Calculated properties

Compound & Symmetry & Theory & Result \\
\hline
Cs₂PtI₄ & No. 123 & HSE & theoretical least direct gap 2.60 eV \\
KBaAs & P63/mmc & optB86b-vdW & theoretical least direct gap 0.64 eV \\
TlBiO₂ & No. 15 & HSE & theoretical least direct gap 3.14 eV \\
Zn3V4(PO4)6 & P-1 & r2SCAN+U & theoretical least direct gap 1.65 eV \\
LiCr₂RuO₆ & No. 146 & r²SCAN & theoretical least direct gap 0.70 eV \\
cubic RbSnI₃ & - & HSEsol & theoretical least direct gap 0.45 eV; density 4.18 g/cm³; energy above competing phases 42 meV/atom \\
RbBi₂F₇ & No. 8 & r2SCAN+rVV10 & theoretical least direct gap 4.95 eV \\
BaBeSi₂Te₆ & No. 5 & HSEsol & theoretical least direct gap 1.50 eV; density 4.77 g/cm³ \\
Ag₂ZrSe₃ & No. 12 & HSE & theoretical least direct gap 1.11 eV \\
CsBr3 & Pnma & HSE & theoretical least direct gap 3.36 eV \\
K₂HfCl₆ & No. 87 & HSE & theoretical least direct gap 5.54 eV \\
Rh₂I₅Cl & No. 9 & HSE & theoretical least direct gap 2.06 eV \\
NaCuNb2S4 & P2/m & HSE & theoretical least direct gap 1.28 eV \\
In₂TiBr₆ & No. 148 & HSE & theoretical least direct gap 1.87 eV \\
RbAuI₃ & No. 12 & HSEsol & theoretical least direct gap 1.39 eV; density 5.46 g/cm³; energy above competing phases -25 meV/atom \\
Mn₂VSbO₆ & No. 1 & r2SCAN+U & theoretical least direct gap 1.43 eV \\